Calculated properties

Sr2CaSbBr2Cl (No. 123) by HSE06 → computed minimum direct energy gap 2.270 eV
Ti3RuRh2 (No. 123) by r2SCAN (remark: without LO-TO splitting) → highest optical phonon frequency at Γ 277 cm^-1
PtNO2F6 (No. 65), under 4.5 GPa by HSE06+D3(BJ) → atomic volume 11.6 Å³/atom
SrRuSi3 (I4mm) by r2SCAN → ρ0λ along c 20.22 10⁻¹⁶ Ω m²
Y2C3N6 (No. 12) by HLE17 → electron effective mass 0.89 m₀
stannite Cu2CdSnTe4 by r²SCANh → atomic volume 30.1 Å³/atom
Bi2PS (No. 166) by PBEsol (remark: without LO-TO splitting) → highest optical phonon frequency at Γ 222 cm^-1
Heusler MnFe2Si, strained +3.6% in shear between [110] and [001] by PBEsol+DMFT → max. long-lived d moment (PM state) 2.697 μ_B, max. instantaneous d moment 3.037 μ_B
CsYHgBr6 (P312), at 2 GPa by HISS → computed minimum direct energy gap 3.538 eV
WPd2 (No. 71), biaxially strained by +1% in the (001) plane by HSE06 → atomic volume 14.9 Å³/atom
KLiTa2O6 (Fm-3m) by optPBE-vdW (remark: doubtful) → hole eff. mass (directional harmonic avg.) 1.621 m₀
RbNaZn2Sb2 (P-3m1) by PBEsol → electron effective mass 0.06 m₀